| Compound | Space group | Case | Method | Result |
|---|---|---|---|---|
| ScNb3Se6 | P63/mcm | - | r²SCAN | hole mass (in the ab plane) 0.40 m_e; hole mass (along c) 0.42 m_e |
| CsCrP2TeS6 | C2 | - | r2SCAN+rVV10 | hole mass (along a) 1.1 m_e; hole mass (along b) 2.0 m_e; hole mass (normal to the ab plane) 9.1 m_e |
| trigonal As2 C1 Hf4 N1 | P-3m1, No. 164 | - | r²SCAN | states at the Fermi level per eV per atom of its element (Hf 5d) 0.51; states at the Fermi level per eV per atom of its element (C 2p) 0.084; states at the Fermi level per eV per atom of its element (As 4s) 0.010; states at the Fermi level per eV per atom of its element (As 4p) 0.14; states at the Fermi level per eV per atom of its element (N 2p) 0.045 |
| monoclinic Cr1 S8 Ti4 | C2/m, No. 12 | - | r²SCAN | log moment slope with log volume 1.48; hydrostatic bulk modulus 57.7 GPa |
| monoclinic As1 Bi1 Sn1 | C2/m, No. 12 | - | r2SCAN+rVV10 | mean Bader charge (Sn) 0.50 e; mean Bader charge (Bi) 0.15 e; mean Bader charge (As) -0.65 e |
| tetragonal Au1 In1 Sr1 Zn2 | I4mm, No. 107 | - | r²SCAN | permittivity at 633 nm (ε1) -15; permittivity at 633 nm (ε2) 22 |
| MgFeF4 | Cmmm | - | r2SCAN+U shifted to the HSE06 gap | refractive index at 589 nm (along a) 1.46; refractive index at 589 nm (along b) 1.46; refractive index at 589 nm (along c) 1.48 |
| Y2Ir5InSi2 | P4/mbm | - | r²SCAN | mean Bader basin volume (Y) 13.3 Å³; mean Bader basin volume (Ir) 21.5 Å³; mean Bader basin volume (In) 15.9 Å³; mean Bader basin volume (Si) 8.7 Å³ |
| tetragonal Br6 Fr2 V1 | I4/mmm, No. 139 | - | r2SCAN+U+rVV10 shifted to the HSE06 gap | refractive index at long wavelengths 2.08; electronic permittivity 4.34; refractive index at 589 nm 2.86; birefringence at long wavelengths 0.065; birefringence at 589 nm 0.186; onset of direct absorption at 1 per μm 1.97 eV |
| monoclinic Ag2 As1 Ba8 | Cm, No. 8 | - | r²SCAN | nearest neighbours (Ba–As) 3.30 Å; nearest neighbours (Ba–Ag) 3.35 Å |
| orthorhombic B1 Ni1 W1 | Pnma, No. 62 | - | r²SCAN | resistivity times mean free path along worst axis 16.0 ×10⁻¹⁶ Ω m² |
| monoclinic Bi2 Cd1 Se4 | C2/m, No. 12 | - | r2SCAN+rVV10 | mean Bader charge (Bi) 1.15 e; mean Bader charge (Cd) 0.87 e; mean Bader charge (Se) -0.79 e |
| Gd3ONTe2 | Pnma | - | r²SCAN | bulk modulus 64 GPa |
| trigonal As3 Hf1 Y2 | P-3m1, No. 164 | - | r²SCAN | mean Bader charge (Y) 1.78 e; mean Bader charge (Hf) 1.80 e; mean Bader charge (As) -1.79 e |
| Rb10Se4S | I4/m | - | r2SCAN+rVV10 | nearest neighbours (Rb–S) 3.37 Å; nearest neighbours (Rb–Se) 3.44 Å |
| triclinic C18H30O2 | P-1, No. 2 | - | r2SCAN+rVV10 | elastic constant (C45) -1.3 GPa; elastic constant (C46) -0.5 GPa; elastic constant (C56) 1.0 GPa |
| monoclinic B2 Ba2 Cl1 Ho1 O6 | P2_1/m, No. 11 | - | r²SCAN | electron density of states mass 1.3 m_e; effective density of conduction states at 300 K 3.9e+19 per cm³; distance to the next conduction band 0.02 eV; hole mass 3.4 m_e; hole density of states mass 3.7 m_e; effective density of valence states at 300 K 1.8e+20 per cm³ |
| tetragonal Mg3 Sr5 | P4/mmm, No. 123 | - | r²SCAN | mean Bader charge (Sr) 0.96 e; mean Bader charge (Mg) -1.59 e |
| rhombohedral In4 Mg1 S8 Sn1 | R3m, No. 160 | 119Sn Mössbauer spectroscopy | r²SCAN | isomer shift against CaSnO3 or SnO2 (Sn) 3.92 mm/s; quadrupole splitting (Sn) 0.16 mm/s; field gradient Vzz (Sn) -1.87 ×10²¹ V/m²; field gradient's asymmetry (Sn) 0.00 |
| orthorhombic Ba2 In1 S5 Ti1 | Cmc2_1, No. 36 | - | r2SCAN+rVV10 | bulk modulus 49 GPa |
| tetragonal Pd2 Rh1 Ti1 | P4/mmm, No. 123 | - | r²SCAN | nearest neighbours (Pd–Pd) 2.71 Å; nearest neighbours (Ti–Rh) 2.71 Å |
| tetragonal Ga1 La2 Pd4 Sb3 | P-4m2, No. 115 | - | r²SCAN | interband ε2 (3 eV) 9.6; interband ε2 (5 eV) 6.8 |
| monoclinic Ac2 Cu1 O6 Sn1 | C2/m, No. 12 | - | r²SCAN | mean electron effective mass 7.50 m_e |
| orthorhombic Sb2 Sr1 Zn1 | Pnma, No. 62 | - | r2SCAN+rVV10 | sunlight absorbed by an opaque piece 54 %; daylight through a 10 nm film 41 %; width of hyperbolic range 0.00 eV; mean interband ε2 from 800 to 2500 nm 23 |
| Na2LaNdSe4 | P2/m | - | r2SCAN+rVV10 | mean Bader basin volume (Na) 9.8 Å³; mean Bader basin volume (La) 21.8 Å³; mean Bader basin volume (Nd) 20.0 Å³; mean Bader basin volume (Se) 39.6 Å³ |
| MgNi3Si6 | R-3m | - | r²SCAN | interband ε2 (3 eV) 19; interband ε2 (5 eV) 10 |
| Pd14CuBi | Amm2 | - | r²SCAN | nearest neighbours (Pd–Cu) 2.75 Å; nearest neighbours (Pd–Pd) 2.75 Å; nearest neighbours (Pd–Bi) 2.76 Å |
| orthorhombic O3 Rh1 Sr2 | Immm, No. 71 | - | r²SCAN | nearest neighbours (Rh–O) 1.92 Å; nearest neighbours (Sr–O) 2.47 Å |
| rhombohedral B1 Br1 Eu2 N2 | R-3m, No. 166 | - | r²SCAN | electrons per atom (filled shells, Eu 5d) 1.0; band centre from the valence band top (filled shells, Eu 5d) -5.18 eV; electrons per atom (filled shells, Eu 4f) 6.9; band centre from the valence band top (filled shells, Eu 4f) -0.21 eV; electrons per atom (filled shells, B 2p) 1.4; band centre from the valence band top (filled shells, B 2p) -5.45 eV |
| trigonal S14 Si2 Y6 Zn1 | P3, No. 143 | - | r2SCAN + SOC | valence spin splitting 29 meV; conduction spin splitting 0.00 meV |
| monoclinic Ba2 Pt1 Si1 | P2_1/m, No. 11 | - | r²SCAN | formation energy -0.76 eV/atom |
| trigonal At1 Bi1 Te1 | P3m1, No. 156 | - | HSE | computed least direct gap 1.50 eV; computed band gap with spin-orbit coupling 0.08 eV; computed least direct gap with spin-orbit coupling 0.08 eV |